DFT-PBEsol gives the band of the antisymmetric deformation of CH3 bonded to Al (6 modes per cell) at the reacting site after the step O-SiMe3* + [AlMe2(OiPr)]2 → O-Al2Me3(OiPr)2* + SiMe4 (earlier: SiMe3(NMe2) binds at O-H and loses NMe2 as HNMe2) on OH-terminated α-cristobalite SiO2(101) with 4.9 single Si-OH groups per nm² (A_cell = 1.6 nm²) (remark: not checked against measurements; the product may have lower forms; rough, from few k-points) an infrared band strength per cell, summed over the two in-plane axes of 13 km/mol.
r²SCAN+rVV10 predicts that the band of the Si-H stretch of SiH bonded to three Si (2 modes per cell) at the reacting site after the step Si-H* + Si(nPr)Cl3 → Si-Si(nPr)Cl2* + HCl on Si(100)-(2×1), with one H on each dimer atom (1.2 nm² cell) (remark: not checked against measurements; the product may have lower forms) has an infrared intensity per cell for polarization perpendicular to the surface of 19 km/mol.
rev-vdW-DF2 predicts that the band of the bend of OH bonded to Ga and In (mixed with the bend of OH bonded to two Zn; the 3rd highest in wavenumber of 4 such; one mode per cell) at the reacting site before the step O-H* + O-WF5* → (O)2WF4* + HF (earlier: WF6 binds at O-H and loses F as HF) on amorphous InGaZnO4 surface model (OH coverage = 6.9 nm⁻²) (A_cell = 1.2 nm²) (remark: not checked against measurements; one small patch, and a learned potential made the glass) has an infrared intensity per cell for polarization perpendicular to the surface of 5.9 km/mol.